Simulation summary

adsorption structure of Cl2 on bare, non-hydroxylated β-Si3N4(0001), coverage 0.67 per nm², reacted: split into 2 × Cl (on Si), 1 Cl-Cl bond opened / HSE06-D3//r2SCAN+rVV10 (remark: not checked against measurements; the surface is metastable, as it has a lower form; other products may be lower) / reactive adsorption energy from the gas (negative if exothermic) -3.78 eV
GaMe3-adsorbed clean Re(0001) slab, coverage 0.95 per nm², reacted: split into GaCH3 (on Re) and 2 × CH3 (on Re), 2 Ga-C bonds opened / r2SCAN+rVV10 (remark: this method missed its lab check; other products may be lower) / reactive adsorption energy from the gas (negative if exothermic) -3.68 eV
H2O2 on the bare (111) surface of bixbyite In2O3, coverage 0.56 per nm², reacted: split into O2H (on In) and H (on O), 1 O-H bond opened / ωB97M-V//r2SCAN+rVV10 (remark: other products may be lower) / reactive adsorption energy from the gas (negative if exothermic) -2.25 eV
SiH2Cl2 on the bare ZrN(100) surface, coverage 0.73 per nm², reacted: split into SiH2Cl (on Zr) and Cl (on Zr), 1 Si-Cl bond opened / vdW-DF2 (remark: the same calculation in r2SCAN+rVV10 missed its lab check; other products may be lower) / reactive adsorption energy from the gas (negative if exothermic) -3.03 eV
ClF3 on (2×1) Si0.5Ge0.5(100) with the dimer dangling bonds saturated by chlorine, one Cl per dimer atom, coverage 0.82 per nm², reacted: split into Cl (on Si) and 3 × F (on Si), 3 Cl-F bonds opened / ωB97M-V//r2SCAN+rVV10 (remark: not checked against measurements; one random arrangement of the alloy; other products may be lower) / reactive adsorption energy from the gas (negative if exothermic) -11.30 eV
TDMASn on bare Ti(0001), coverage 0.84 per nm², reacted: split into SnC2H6N (on Ti), C2H5N (on Ti), 3 × H (on Ti), C2H6N (on Ti) and C2H4N (on Ti), 3 Sn-N and 3 C-H bonds opened / rev-vdW-DF2 (remark: the same calculation in r2SCAN+rVV10 missed its lab check; the program warned about an electronic state; may include a change of the slab's magnetic state) / reactive adsorption energy from the gas (negative if exothermic) -11.58 eV
Si(OEt)4 adsorbed on bare θ-TaN(0001), ending in Ta, coverage 1.12 per nm², reacted: split into SiC6H15O3 (on Ta) and C2H5O (on Ta), 1 Si-O bond opened / rev-vdW-DF2 (remark: the same calculation in r2SCAN+rVV10 missed its lab check; the surface is metastable, as it has a lower form; other products may be lower) / reactive adsorption energy from the gas (negative if exothermic) -4.53 eV
SiH2Cl2 adsorbed on bare Si(111), with adatoms and rest atoms (2×2), coverage 0.65 per nm², reacted: split into SiH2Cl (on Si) and Cl (on Si), 1 Si-Cl bond opened / RPBE-D3//r2SCAN+rVV10 (remark: the same calculation in r2SCAN+rVV10 missed its lab check; other products may be lower) / reactive adsorption energy from the gas (negative if exothermic) -1.87 eV
trisilylamine adsorbed on chlorinated rutile TiO2(110), with 2.6 terminal Cl and 2.6 bridging Cl per nm², coverage 0.87 per nm², reacted: split into Si2NH7 (unbound) and SiH2Cl (with Cl from the surface, on O), 1 Si-N and 1 Si-H bonds opened and 1 N-H bond formed / RPBE-D3//r2SCAN+rVV10 (remark: not checked against measurements; electrons probably enter the slab's conduction band, so it's sensitive to the cell and method; depends on the slab's thickness; other products may be lower) / reactive adsorption energy from the gas (negative if exothermic) -1.99 eV
CF2 on alpha-cristobalite SiO2(101) bearing 4.9 surface NH2 groups per nm², coverage 0.61 per nm², reacted: CH2NF2 (with NH2 from the surface, on Si) / r2SCAN+rVV10 (remark: not checked against measurements; the surface is metastable, as it has a lower form; other products may be lower) / reactive adsorption energy from the gas (negative if exothermic) -2.09 eV
adsorption structure of SiBr4 on bare, non-hydroxylated m-HfO2(-111), coverage 0.76 per nm², reacted: split into SiBr3 (on Hf and O) and Br (on Hf), 1 Br-Si bond opened / RPBE-D3//r2SCAN+rVV10 (remark: not checked against measurements; other products may be lower) / reactive adsorption energy from the gas (negative if exothermic) -2.48 eV
In(CH3)3 on bare Ru(10-10), coverage 1.09 per nm², reacted: split into InCH3 (on Ru) and 2 × CH3 (on Ru), 2 In-C bonds opened / rev-vdW-DF2 (remark: the same calculation in r2SCAN+rVV10 missed its lab check) / reactive adsorption energy from the gas (negative if exothermic) -4.32 eV
AsH3 adsorption on the pristine TiN(111) slab with Ti termination, coverage 1.08 per nm², reacted: split into As (on Ti) and 3 × H (on Ti), 3 As-H bonds opened / RPBE (remark: the same calculation in r2SCAN+rVV10 missed its lab check; the slab's magnetism is unchecked; other products may be lower) / reactive adsorption energy from the gas (negative if exothermic) -6.03 eV
SiH2Cl2 adsorbed on GaAs(110) carrying a single OH on every top-layer Ga and a single H on every top-layer As, coverage 0.74 per nm², reacted: split into SiOH3Cl (with OH from the surface, unbound) and Cl (on Ga), 1 Si-Cl bond opened / RPBE-D3//r2SCAN+rVV10 (remark: not checked against measurements; the surface is metastable, as it has a lower form; other products may be lower) / reactive adsorption energy from the gas (negative if exothermic) -1.56 eV
CF adsorbed on bare monoclinic ZrO2(-111), coverage 0.75 per nm², reacted: split into C (on O and Zr) and F (on Zr), 1 C-F bond opened / HSE06-D3//r2SCAN+rVV10 (remark: not checked against measurements; other products may be lower) / reactive adsorption energy from the gas (negative if exothermic) -3.88 eV
HBr adsorption on the pristine WC(0001) slab with W termination, coverage 1.14 per nm², reacted: split into Br (on W) and H (on W), 1 Br-H bond opened / r2SCAN+rVV10 (remark: this method missed its lab check; other products may be lower) / reactive adsorption energy from the gas (negative if exothermic) -3.82 eV
Ti(NMe2)4 adsorbed on GaN(0001), with OH on three in four of the top Ga atoms and H2O on the rest, coverage 0.95 per nm², reacted: TiC8H25N4 (with H from the surface, on O) / rev-vdW-DF2//r2SCAN+rVV10 (remark: not checked against measurements; the slab has an unscreened polarization field; the surface is metastable, as it has a lower form; other products may be lower) / reactive adsorption energy from the gas (negative if exothermic) -1.03 eV
hexafluorobutadiene adsorbed on bare hexagonal La2O3(0001), coverage 0.83 per nm², reacted: split into 3 × F (on La) and C4F3 (on La and O), 3 C-F bonds opened / r2SCAN+rVV10 (remark: not checked against measurements; other products may be lower) / reactive adsorption energy from the gas (negative if exothermic) -5.52 eV
ZnEt2 adsorbed on bare amorphous Al2O3, coverage 0.90 per nm², reacted: split into ZnC2H5 (on O) and C2H5 (on Al), 1 Zn-C bond opened / HSE06-D3//r2SCAN+rVV10 (remark: not checked against measurements; one small patch, and a learned potential made the glass; other products may be lower) / reactive adsorption energy from the gas (negative if exothermic) -2.01 eV
SiH2Cl2 on the bare GaP(110) surface, coverage 0.80 per nm², reacted: split into SiH2Cl (on P) and Cl (on Ga), 1 Si-Cl bond opened / r2SCAN+rVV10 (remark: this method missed its lab check; other products may be lower) / reactive adsorption energy from the gas (negative if exothermic) -1.35 eV